DFT results

[PBEsol] Nb2FeNiSn2 (I-42d): bulk modulus = 167 GPa
[HSE06] YIr2GaSi (P4/nmm), (1 0 0)-oriented surface, 4.1 Å film (remark: doubtful: it includes the strain energy of another functional's geometry): surface energy σ = 1.73 J/m²
[r²SCAN+D4] KNaAl2Si2 (P4mm), neutral Al vacancy (VAl), 48-atom cell, from the pure elements: energy of formation = 1.94 eV
[HSE06] Au6Cu5 (Immm), (0 0 1)-oriented surface, 17.8 Å film: mean density of states in a window of roughly ±0.2 eV centred on EF = 0.235 states/eV per atom
[HISS] Nb2Pt (I4/mcm): calculated band gap = 0.00 eV [expt.: Nb2Pt (P42/mnm): band gap = 0 eV (a metal, no gap)]
[HSE06] Pt4AgPdGe2 (Cm): cell volume per atom = 15.5 Å³ per atom
[HSE06] TaWCo4 (P6_3mc) (remark: doubtful: it includes the strain energy of another functional's geometry): enthalpy of formation = 0.49 eV atom⁻¹
[r²SCAN+rVV10] GaO (Imm2): calculated minimum direct band gap = 2.084 eV